Task: estimate the r2SCAN result for the (210) facet of cubic Mn₂CrAl in Fm3̄m, no. 225.
Answer: surface energy 1.8 J/m2